Simulation summary

- triclinic ZnCoGe2O6 (space group P-1): r2SCAN+U elastic constant (C11) 221 GPa, elastic constant (C12) 77.2 GPa, elastic constant (C13) 82.0 GPa, elastic constant (C22) 205 GPa, elastic constant (C23) 91.2 GPa, elastic constant (C33) 201 GPa
- tetragonal BaSrPdO4 (space group I4mm): r²SCAN mean Bader charge (Ba) 1.54 e, mean Bader charge (Sr) 1.61 e, mean Bader charge (Pd) 1.43 e, mean Bader charge (O) -1.15 e
- monoclinic C14H8N6Ni2 (space group C2/c): r2SCAN+rVV10 shifted to the HSE06 gap refractive index at 589 nm (at 31° from c) 1.72, refractive index at 589 nm (along b) 1.96, refractive index at 589 nm (at 29° from a) 2.14
- Cd2(HF2)(PF6)F2 (space group P-1): r2SCAN + SOC valence spin splitting 0.00 meV, valence spin splitting coefficient α 0.00 eV Å, conduction spin splitting 0.00 meV, conduction spin splitting coefficient α 0.00 eV Å